Calculated properties

According to fully quasi-harmonic phonons in HSE06 (with r²SCAN's k-mesh correction), GeSi7 in No. 215 has a mean linear thermal expansivity at T = 300 K from fully quasi-harmonic HSE06 phonons of 3.0 ×10⁻⁶ K⁻¹.

At the fully quasi-harmonic phonons in HSE06+D3 (with r²SCAN's k-mesh correction) level, GaAl2Te3 in C2/m shows a mean linear thermal expansivity at T = 300 K from fully quasi-harmonic HSE06 phonons of 9.7 ×10⁻⁶ K⁻¹.